Calculated properties

At the PET-MAD-S 1.6 (machine-learned potential) level, In₃Ga₃As₅Sb in Cm (+0.75% uniaxial strain along [010]) shows an average volume per atom of 27 Å^3/atom.